Li₂O(111) [Fm3̄m] covered by PtSb(101̄0) [P6₃/mmc] by r2SCAN+rVV10 (remark: this method failed a lab check: work of separation) -> W_sep 0.42 J/m^2